Simulation summary

HSE06 with r²SCAN's spin-orbit shift run on MgI2/BiClTe van der Waals heterostructure finished: calculated lower sheet's gap = 1.54 eV, calculated upper sheet's gap = 4.25 eV
r²SCAN+rVV10 with HSE06 band edges run on monolayer HfSe2 on Tl(0001) (remark: this method failed a lab check: a barrier's change between two contacts, against spectra) finished: electron barrier = 0.185 eV, hole barrier = 0.951 eV